{"formula": "beta-silicon nitride", "case": "C–H complex (C_N–H_i), charge -1, spin 1/2, on the N site with 3 Si at a mean 1.74 Å, about Cs symmetry, nucleus: N with 3 Si at 1.70 to 1.73 Å, 1.73 Å from the atom with the most spin", "xc": "DD-PBE0 on HSE06 geometries", "remark": "this charge is never the stable one", "a_iso(¹⁴N) [MHz]": 57.2, "b(¹⁴N) in A∥ = a + 2b [MHz]": 2.25, "quadrupolar coupling constant C_Q for nitrogen-14 [MHz]": -1.76, "site spin magnetisation (Voronoi-cell integration) [electrons]": 0.074}
{"formula": "wurtzite aluminum nitride", "sg": "P6_3mc", "case": "C–vacancy complex (C_N–V_N), charge +3, spin 1/2, about Cs symmetry, nucleus: N with 4 Al at 1.88 to 1.92 Å, 3.08 Å from the atom with the most spin, mean of 2 alike", "xc": "HSE06", "a_iso(¹⁴N) [MHz]": 6.23, "b(¹⁴N) in A∥ = a + 2b [MHz]": 3.53, "quadrupolar coupling constant C_Q for nitrogen-14 [MHz]": 0.47, "η": 0.02, "site spin magnetisation (Voronoi-cell integration) [electrons]": 0.064, "l = 0 projected spin population in the atom's PAW sphere [electrons]": 0.003}
{"formula": "wurtzite GaN", "sg": "P63mc", "case": "Ge on N's site, charge 0, spin 1/2, about C1 symmetry, nucleus: N with 4 Ga at 1.93 to 1.97 Å, 3.27 Å from the atom with the most spin", "xc": "PBEsol on HSE06 geometries", "a_iso(¹⁴N) [MHz]": 10.1, "b(¹⁴N) in A∥ = a + 2b [MHz]": 3.56, "quadrupolar coupling constant C_Q for nitrogen-14 [MHz]": 0.36, "site spin magnetisation (Voronoi-cell integration) [electrons]": 0.071}
{"formula": "sinoite (disilicon dinitride oxide)", "case": "Si vacancy (V_Si), charge +1, spin 1/2, about C1 symmetry, nucleus: N with 2 N at 1.29 to 1.31 Å, part of the defect, 2.8 Å from the atom with the most spin", "xc": "HSE06", "remark": "the state is in doubt", "a_iso(¹⁴N) [MHz]": 0.96, "b(¹⁴N) in A∥ = a + 2b [MHz]": 0.22, "quadrupolar coupling constant C_Q for nitrogen-14 [MHz]": -6.81, "η": 0.33, "site spin magnetisation (Voronoi-cell integration) [electrons]": 0.002}